Simulation summary

| formula | symmetry | case | method | remark | result |
|---|---|---|---|---|---|
| TaN (tantalum mononitride) | P-62m | Zn in solid solution, Δμ_i ≤ 0 and vacancy E_f ≥ 0 as the only bounds on the rich limits, no limits from other compounds | optB86b-vdW on r²SCAN geometries | not checked against measurements; may not be converged with the cell's size; this route is in doubt | equilibrium activation energy for diffusion by the interstitial mechanism, relative to its most stable site (Ta-rich limit) 7.17 eV; equilibrium activation energy for diffusion by the interstitial mechanism, relative to its most stable site (N-rich limit) 9.85 eV |
| tetragonal strontium titanium oxide | I4/mcm | vanadium-for-Ti substitution, charge -1, spin 1, about C1 symmetry, nucleus: O with 1 Ti at 1.85 Å, 1 V at 2.02 Å and 3 Sr at 2.64 to 2.76 Å, 2.02 Å from the atom with the most spin | HSE | some of the distortion may be the host's own | a_iso(¹⁷O) 3.95 MHz; ¹⁷O dipolar hyperfine coupling T (A∥ = a_iso + 2T) 0.53 MHz; ¹⁷O quadrupolar coupling constant C_Q -1.05 MHz; EFG asymmetry (V_xx − V_yy)/V_zz 0.12; Voronoi spin population of the atom 0.028 electrons; s contribution to the site's PAW-sphere spin magnetisation -0.001 electrons |
| O vacancy holding one H in amorphous In-Ge oxide (In:Ge = 5:1) | - | mean across sites | HISS + transition-state theory with r²SCAN prefactors | a learned potential made the glass; not checked against measurements; in r2SCAN it would probably ionise first at some sites | log₁₀ Γ (Γ in s⁻¹), minimum-barrier hop from metal-bonded H to hydroxyl, charge +1, T = 100 °C -2.7; log₁₀ Γ (Γ in s⁻¹), minimum-barrier hop from metal-bonded H to hydroxyl, charge +1, T = 250 °C 1.8; log₁₀ Γ (Γ in s⁻¹), minimum-barrier hop from metal-bonded H to hydroxyl, charge +1, T = 400 °C 4.4 |
| hydroxylated (101) face of α-cristobalite SiO2 with 4.9 OH nm⁻² present as single silanols | - | band of the bend of OH bonded to Si (mixed with the motion of the slab's own bonds; Si-O stretch of OH bonded to Si; 2 modes per cell) at the reacting site before the step O-HfCl3* + H2O2 → O-HfCl2(OOH)* + HCl (earlier: HfCl4 binds at O-H and loses Cl as HCl), slab model with a cell area of 1.6 nm² | GGA-PBEsol | not checked against measurements; less sure, as it couples to atoms that were held; rough, from few k-points | IR intensity per cell summed over both in-plane directions 390 km/mol |
| ferroelectric orthorhombic HfO2 (space group Pca21) with 1.56% of the anion sites occupied by N and 1.56% by H | - | σ = 0, Hf32O62NH simulation cell, monodomain, direction 1 = longest axis, direction 3 = +P defined from the fluorite structure | r²SCAN | not checked against measurements | piezoelectric strain coefficient d33 -1.1 pm/V; piezoelectric strain coefficient d31 -3.4 pm/V; piezoelectric strain coefficient d32 -1.9 pm/V; piezoelectric strain coefficient d15 -3.0 pm/V; piezoelectric strain coefficient d24 6.3 pm/V; d33,f with in-plane substrate clamping, along c -2.61 pm/V |
| the reaction SiH2Cl2* → SiH2Cl* + Cl* on Ni/Si-terminated NiSi(111) precovered with 2.6 PF3 per nm² | - | 1.16 nm² cell | RPBE//rev-vdW-DF2 | the saddle is mainly another motion than the bond's breaking; the reactant is unbound in this method, so this means little | activation barrier relative to the adsorbed reactant 0.87 eV |
| hydroxyl-covered monoclinic ZrO2(-111) with a bridging OH density of 4.5 × 10¹⁴ cm⁻² | - | N atom (bonded to 2 C and Ti, and to Zr of the surface; N-C 1.47 Å, N-Ti 2.00 Å, N-surface Zr 2.44 Å) of intact adsorbed Ti(NMe2)4, adsorption density 0.75 nm⁻² | PBEsol ΔSCF on r²SCAN+rVV10 geometries | its lab check passed, but had no case like this; a bond of the surface opens | N 1s BE (vs. E_vac of the adsorbate-free surface, one-point calibration to experiment) 403.05 eV |
| the reaction Si(CH3)(N(C(CH3)(NCH3))(CH3))* → Me-amd* + SiCH3* on Co(0001) | - | Me-amd: N,N'-dimethylacetamidinate | rev-vdW-DF2 | this method missed its lab check | activation barrier relative to the adsorbed reactant 0.19 eV |
| Ir (iridium) | Fm-3m | C_i-F_Ir defect pair (F off-center), supercell size: 108 sites | r²SCAN | - | C–F distance in the lowest-energy configuration found 1.36 angstrom |
| OH⁻-mediated Si–O bond scission in aqueous Si(OH)3-OTi(OH)3 (a molecular model of titanium silicate) | - | with 3 extra explicit water molecules and 1 M etchant, via an associative route | LC-ωPBE-D3(BJ)/SMD//B3LYP-D4 | this method missed its lab check; the metal has fewer neighbors than in many solids, so may react far more easily than its film; the metal may hold too few waters; forms with a further bridge, which can be much lower, were left out | activation free energy at 25 °C (largest rise from the reactants or any earlier minimum) 65.4 kJ/mol; decadic logarithm of the Eyring–Polanyi rate per bond in s⁻¹ at 25 °C with etchant at 1 mol dm⁻³ 1.3 |
| Al8SbAs7 | F-43m | S_{As} center, ordered-alloy host, Wyckoff position 24g, coordinated by 4 Al atoms (mean bond length 2.47 Å) | r²SCAN with HSE06 band edges + a hydrogenic model with r²SCAN's band mass | this method missed its lab check | (0/+) CTL above the VBM 1.62 eV; (0/+) CTL below the CBM 0.03 eV |
| surface Al(CH3)3 splitting into Al(CH3)2 and CH3, all adsorbed, on Al/Sc-terminated Al3Sc(111) precovered with 2.5 acac per nm² | - | 2.03 nm² cell, acac: acetylacetonate | harmonic transition-state theory on rev-vdW-DF2 | this method missed its lab check on clean surfaces' barriers; the layer rearranges into a higher form than its reference, and a lower one may exist | log10(k_1/s⁻¹), forward step, T = 200 °C 6.3; log10(k_1/s⁻¹), forward step, T = 300 °C 7.4; log10(k_1/s⁻¹), forward step, T = 400 °C 8.2; log10 of the reverse rate constant in s⁻¹ at 300 °C, per site at unit coverages 3.9; log10 of the reactive sticking coefficient at 300 °C, neglecting site blocking by the layer -3.7 |
| clean copper (100) surface | - | ordered monolayer of the carboxylic acid C13H23F3O2 (R-COOH → RCOO* + ½ H2, R = 12,12,12-trifluorododecyl) | optB88-vdW on rev-vdW-DF2 geometries | this kind of calculation missed its lab check | most favourable monolayer density in terms of energy per molecule (of 3.16, 3.94 and 4.51) 3.94 molecules/nm² |
| P-4m2 phase of Si3Ge with tellurium substituted for 0.694% of its silicon atoms (2.5×10²⁰ dopants per cm³) | - | ordered alloy, neutral dopant supercell, mm2 site bonded to 2 Si and 2 Ge, cell not relaxed after doping (undoped r2SCAN lattice), no spin-orbit | LAK on r²SCAN geometries | not checked against measurements; another form is close in energy, and other methods may prefer it; its carriers are neither clearly free nor bound | shift of the valence band maximum on doping, referenced to the host atomic cores -0.023 eV; band-unfolding weight of the VBM state 98 %; tellurium character of the valence band edge 0.6 %; VBM spin splitting (minority − majority) 0.001 eV; change in CBM energy due to doping, with the host atom cores as reference -0.047 eV; CBM spectral weight 98 % |
| polar orthorhombic Hf0.5Zr0.5O2 (space group Pca2_1) with 3.12% of the cations replaced by Sc and 1.56% of the anions replaced by H | - | relaxed lattice parameters and positions (zero stress), one Zr16Hf15ScO63H SQS, no configurational averaging | r²SCAN+rVV10 | - | calculated density 8.048 g/cm^3; effective polar vibrational mode frequency 314 cm-1 |
| sinoite (disilicon dinitride oxide) | - | nearest-neighbor V_{O}–C_{N} pair, ground-state structure at each charge state q | HSE | not checked against measurements | Ω_rel for q = +1 with E_F at the valence-band maximum 9.7 Å3; defect relaxation volume in charge state +1 at E_F = E_CBM 19.0 Å3; dE_f/dε_∥ ((001) biaxial strain, tension positive, charge state +1, E_F = E_VBM) -102 meV/%; slope of defect formation energy vs. tensile strain, uniaxial stress along [100], charge +1, Fermi level at the valence band edge 52 meV/% |
| Ta2C | P-3m1 | Be on Ta's site, rich limits set by the pure elements or spontaneous vacancies, ignoring other compounds | PBEsol on r²SCAN geometries | not checked against measurements | dissolution energy of Be from bulk Be (Ta-rich) 3.39 eV; dissolution energy of Be from bulk Be (C-rich) 2.39 eV |
| free-standing (001) slab of polar orthorhombic (Pca21) ZrO2 with 6 cation layers | - | polar axis c, 1×2 cell, 2 OH⁻ on the positive face and 2 H⁺ on the negative face, co-doped with 1 Ta for Zr and 1 N for O per 53 Å² cell, dopants in the outermost cation layer at the positive face | one-shot HSE06 on r²SCAN+rVV10 orbitals and geometries | not checked against measurements; includes a lasting rearrangement of the host; sensitive to the arrangement of H; the k-mesh can miss a band edge | ionisation energy of the positively polarised face 7.42 eV; ionization energy (IE) at the face with negative polarization charge 6.64 eV; electron affinity χ of the positively poled surface 2.58 eV; electron affinity of the negative polar surface 1.79 eV; calculated bandgap (counting any surface states) 4.84 eV |
| a Si dangling bond (backed by two Si and one O) with added H near the interface of Hf0.5Zr0.5O2/SiO2 on Si(001) | - | 0.6 Å into the Si from interface 1, the upper (001) face of Si against SiO2 | HSE | one site in one model; a lower structure may be missing; this method missed its lab check | binding energy ΔE_b at E_F − E_V(Si) = 0 (reference: H interstitial 6.5 Å into the Si, positive for a bound state) 1.67 eV; hydrogen binding energy relative to its interstitial position 6.5 Å into the silicon (Fermi energy at the centre of the Si band gap, positive if favourable) 2.65 eV; E_b (relative to H_i at 6.5 Å depth in Si, E_F = E_C of Si, positive if bound) 2.48 eV |
| gaseous MgCp(NHtBu) | - | name: (tert-butylamido)(cyclopentadienyl)magnesium | ωB97M-V//ωB97X-D3(BJ) | not checked against measurements | first vertical ionization energy 7.44 eV; adiabatic IP 7.19 eV |
| HfZrO4 (hafnium zirconate) | Pc | nearest-neighbor H_{i}–Al_{Hf} pair, polar orthorhombic phase, Hf and Zr in alternate (001) planes, charge +1, spin 1/2, about C1 symmetry, nucleus: O with 1 H at 0.98 Å, 1 Al at 1.94 Å, 1 Zr at 2.43 Å and 1 Hf at 2.59 Å, 2.48 Å from the atom with the most spin | r²SCAN on HSE06 geometries | a lower, rearranged state exists; in a test radical the isotropic part was over 25% off the all-electron value | a_iso(¹⁷O) -24.6 MHz; ¹⁷O dipolar hyperfine coupling T (A∥ = a_iso + 2T) -13.9 MHz |
| SiH2I2* → SiHI2* + H* on Ni-precovered, Si-terminated NiSi2(111) (15.6 Ni/nm²) | - | periodic surface cell of 1.15 square nanometres | harmonic transition-state theory on RPBE//rev-vdW-DF2 | an adsorbed state may be short-lived; it may split as it lands | log10(k_1/s⁻¹), forward step, T = 200 °C 12.4; log10(k_1/s⁻¹), forward step, T = 300 °C 12.5; log10(k_1/s⁻¹), forward step, T = 400 °C 12.6 |
| a-InZnO (In:Zn = 1:3) | - | Zn atom (bonded to 5 O; to 4 O without the defect; 2.90 Å from the defect) at interstitial H (charge -1; as a hydroxyl; nearest metals In at 2.6 Å, Zn at 2.7 Å, In at 2.7 Å, Zn at 2.9 Å and Zn at 2.9 Å) | LAK on r²SCAN geometries | such values missed their lab check; a learned potential made the glass; it may ionize in a larger cell; metals trap two of the electrons, and in HSE06 such forms are almost never as stable as charge +1; includes a lasting rearrangement of the glass; the sign means little, as η is near 1 | ⁶⁷Zn quadrupolar coupling constant C_Q 27.7 MHz |
| a-InGaO (In:Ga = 1:5) | - | O atom (bonded to 3 Ga; 3.59 Å from the defect) at an O vacancy holding one H (charge -1; as H on metal; the missing O was bonded to 1 In and 2 Ga; nearest metals In at 1.9 Å, Ga at 2.0 Å, Ga at 2.8 Å, Ga at 3.5 Å and Ga at 3.6 Å) | r²SCAN | such values missed their lab check; a learned potential made the glass; it may ionize in a larger cell; metals trap two of the electrons, and in HSE06 such forms are almost never as stable as charge +1 | oxygen-17 quadrupolar coupling C_Q 5.22 MHz; electric-field-gradient (EFG) asymmetry η 0.17 |